Calculated properties

| Formula | Case | Functional | Remark | (+1/−1) transition level below the conduction band [eV] | (+1/−1) transition level above the valence band [eV] |
|---|---|---|---|---|---|
| substitutional nitrogen impurity (N_O) in low-density (5.53 g cm⁻³) amorphous InGaZnO4 | at an O site with original bond lengths of 1.81 and 1.90 Å (Ga–O) and 2.14 Å (In–O) | HISS | a learned potential made the glass; not checked against measurements, and a related check on crystals missed; one site in one model | 1.37 | 2.04 |